| Formula | Space group | Method | Result |
|---|---|---|---|
| VCr4Mn5 | P4/mmm | r²SCAN | ε_2^inter(3 eV) 16; ε_2^inter(5 eV) 10 |
| LaYRu2Sn2 | Cm | r²SCAN | ε_2^inter(0.5 eV) 45; ε_2^inter(0.75 eV) 32; ε_2^inter(1 eV) 32; ε_2^inter(1.25 eV) 26; ε_2^inter(1.5 eV) 27; ε_2^inter(2 eV) 18 |
| AgZnAl2 | P4mm | r²SCAN | ε_2^inter(3 eV) 13; ε_2^inter(5 eV) 2.1 |
| Sr3Pt2Ge4 | C2/m | r²SCAN | ε_2^inter(0.5 eV) 27; ε_2^inter(0.75 eV) 29; ε_2^inter(1 eV) 24; ε_2^inter(1.25 eV) 29; ε_2^inter(1.5 eV) 18; ε_2^inter(2 eV) 12 |
| Sc2CoPt | P4/mmm | r²SCAN | ε_2^inter(3 eV) 13; ε_2^inter(5 eV) 9.1 |
| WCrFeAl | F-43m | r²SCAN | ε_2^inter(0.5 eV) 54; ε_2^inter(0.75 eV) 38; ε_2^inter(1 eV) 30; ε_2^inter(1.25 eV) 23; ε_2^inter(1.5 eV) 26; ε_2^inter(2 eV) 30 |
| Ta2RhPd6 | C2/m | r²SCAN | ε_2^inter(3 eV) 23; ε_2^inter(5 eV) 8.8 |
| La2PdPt3As4 | P-4m2 | r²SCAN | ε_2^inter(3 eV) 12; ε_2^inter(5 eV) 8.5 |
| MoNiGa | Imma | r²SCAN | ε_2^inter(0.5 eV) 76; ε_2^inter(0.75 eV) 42; ε_2^inter(1 eV) 47; ε_2^inter(1.25 eV) 38; ε_2^inter(1.5 eV) 37; ε_2^inter(2 eV) 28 |
| SrCoIrP2 | I-4m2 | r²SCAN | ε_2^inter(3 eV) 9.4; ε_2^inter(5 eV) 6.0 |
| Mg2Bi | I4/mmm | r²SCAN | ε_2^inter(3 eV) 20; ε_2^inter(5 eV) 5.9 |
| Sn3SeS2 | C2/c | r²SCAN+rVV10 | ε_2^inter(0.5 eV) 18; ε_2^inter(0.75 eV) 15; ε_2^inter(1 eV) 17; ε_2^inter(1.25 eV) 20; ε_2^inter(1.5 eV) 23; ε_2^inter(2 eV) 32 |
| La3Ir2Si2 | Cmcm | r²SCAN | ε_2^inter(3 eV) 15; ε_2^inter(5 eV) 8.6 |
| Y6Te2Se | C2/m | r²SCAN+rVV10 | ε_2^inter(0.5 eV) 43; ε_2^inter(0.75 eV) 37; ε_2^inter(1 eV) 23; ε_2^inter(1.25 eV) 19; ε_2^inter(1.5 eV) 17; ε_2^inter(2 eV) 14 |
| Y4SbTeSe2 | P2/m | r²SCAN+rVV10 | ε_2^inter(3 eV) 5.8; ε_2^inter(5 eV) 7.8 |
| Dy3Ru2Ge3 | Cmcm | r²SCAN | ε_2^inter(3 eV) 13; ε_2^inter(5 eV) 8.6 |
| Ba2Au4ZnGe3 | P-4m2 | r²SCAN | ε_2^inter(0.5 eV) 39; ε_2^inter(0.75 eV) 34; ε_2^inter(1 eV) 32; ε_2^inter(1.25 eV) 21; ε_2^inter(1.5 eV) 18; ε_2^inter(2 eV) 18 |
| AgNi3O2F6 | P-3m1 | r²SCAN+U | ε_2^inter(0.5 eV) 16; ε_2^inter(0.75 eV) 11; ε_2^inter(1 eV) 2.9; ε_2^inter(1.25 eV) 3.9; ε_2^inter(1.5 eV) 5.8; ε_2^inter(2 eV) 4.2 |
| Chevrel-phase TlMo6S8 | - | r²SCAN | ε_2^inter(3 eV) 14; ε_2^inter(5 eV) 11 |
| CuHTe | P-1 | r²SCAN+rVV10 | ε_2^inter(0.5 eV) 14; ε_2^inter(0.75 eV) 6.7; ε_2^inter(1 eV) 3.9; ε_2^inter(1.25 eV) 2.0; ε_2^inter(1.5 eV) 1.6; ε_2^inter(2 eV) 1.1 |
| Ti4C2AsTe | P-6m2 | r²SCAN | ε_2^inter(0.5 eV) 57; ε_2^inter(0.75 eV) 37; ε_2^inter(1 eV) 34; ε_2^inter(1.25 eV) 27; ε_2^inter(1.5 eV) 18; ε_2^inter(2 eV) 16 |
| Sc2MgAg | P4/mmm | r²SCAN | ε_2^inter(0.5 eV) 90; ε_2^inter(0.75 eV) 50; ε_2^inter(1 eV) 26; ε_2^inter(1.25 eV) 20; ε_2^inter(1.5 eV) 16; ε_2^inter(2 eV) 13 |
| LaYIrGe2 | C2/m | r²SCAN | ε_2^inter(0.5 eV) 49; ε_2^inter(0.75 eV) 32; ε_2^inter(1 eV) 23; ε_2^inter(1.25 eV) 17; ε_2^inter(1.5 eV) 16; ε_2^inter(2 eV) 15 |
| MgAgAu2 | I4/mmm | r²SCAN | ε_2^inter(3 eV) 3.9; ε_2^inter(5 eV) 4.4 |